Calculated properties

## AlInO3 (#12)
PBE results
remark: doubtful: the cell and its end members may not have kept one structure
E_mix (ref. In2O3 and Al2O3, both C2/m): -15.03 meV atom⁻¹